Simulation summary

ZrHf$_{2}$O [Cmmm, no. 65]
functional: DFT-LDA
DOS within ~0.4 eV of E$_{F}$: 0.513 states/eV per atom

Ag2CoSnS4 [I-42m], -0.8% biaxial strain in the (100) plane
functional: vdW-DF
maximum atom-resolved spin moment: 2.246 μB

GaAl3N4 [Amm2], -0.5% biaxial strain in the (001) plane
functional: r2SCAN meta-GGA
a-axis length: 3.098 Å
length of lattice vector b: 6.196 Å
c-axis length: 8.844 Å
density: 4.044 g cm⁻³
average nearest-neighbour interatomic distance: 1.891 Å
minimum first-shell distance around Ga: 1.934 Å

AgHg2InTe3Se [Cm]
functional: HSE06 hybrid DFT
AgHg$_{2}$InSe$_{4}$–AgHg$_{2}$InTe$_{4}$ mixing energy (I-42m endmembers as reference): 6.012 meV per atom

KSr$_{2}$InBr$_{6}$ [R3, no. 146]
functional: rMS-RPBEl
E$_{form}$: -1.78 eV per atom

SrB$_{2}$SiS$_{6}$ [P1, no. 1], constrained to the BaB$_{2}$SiS$_{6}$ lattice
functional: G0W0+BSE
real part of the complex refractive index at 589 nm with excitonic effects: 2.432

InGa$_{2}$P$_{3}$ [I-4m2, no. 119], 2 GPa
functional: r2SCAN meta-GGA
remark: without LO-TO splitting
highest-frequency Γ mode without LO–TO splitting: 374 1/cm

Au5ZnAl2 [Cmmm]
functional: HSE06 hybrid DFT
remark: doubtful: it includes the strain energy of another functional's geometry
E$_{form}$: -0.27 eV per atom

Ag$_{5}$In [P2/m, no. 10]
functional: r2SCAN meta-GGA
density: 10.05 g cm⁻³
avg. distance from In to its 12 NNs: 2.954 Å

Ge$_{4}$S$_{7}$O [P1, no. 1]
functional: HSE06+BSE
real part of the complex refractive index at 589 nm with excitonic effects: 2.637

NaH$_{2}$SI [Pmma, no. 51]
functional: r2SCAN meta-GGA
electron effective mass: 0.36 m_e

MnGaSn [I4mm, no. 107], +1.5% equibiaxial strain in (001)
functional: HISS
magnetic moment per atom: 0.00 μB/atom